First-principles data

## Co2FePd5 in I4/mmm
LDA results
density of states within about 0.2 eV of the Fermi energy: 1.058 states/eV per atom
spin polarisation near the Fermi level: -69.54 %
largest local spin magnetic moment μ_spin: 3.046 μB

## Zr5TiSn2 in I4/mmm, +4.5% shear strain between [001] and [110]
r2SCAN results
density of states within about 0.2 eV of the Fermi energy: 1.134 states/eV per atom
ΔE vs. the undeformed cell: 10.95 meV per atom
shear stress τ: 3.562 GPa

## La4SnGe3 in Cm, -3% biaxial strain in the (010) plane
WC results
density of states within about 0.2 eV of the Fermi energy: 0.956 states/eV per atom

## NbRuGe in P-6m2
PBEsol results
density of states within about 0.2 eV of the Fermi energy: 0.497 states/eV per atom
average Fermi velocity: 5.698 10⁵ m/s
Voigt–Reuss–Hill shear modulus: 93.38 GPa
aggregate Young's modulus Y (VRH): 246.5 GPa
single-crystal elastic constant C11: 410.3 GPa
single-crystal elastic constant C12: 228.4 GPa

## TiHfCN in I-4m2
WC results
density of states within about 0.2 eV of the Fermi energy: 0.297 states/eV per atom

## Y3RhGa3Si2 in P-62m
r2SCAN results
density of states within about 0.2 eV of the Fermi energy: 0.240 states/eV per atom

## ZnBiP in I212121
r2SCAN+SOC results
density of states within about 0.2 eV of the Fermi energy: 0.022 states/eV per atom

## TiReS2Te2 in P3m1
LDA results
density of states within about 0.2 eV of the Fermi energy: 0.805 states/eV per atom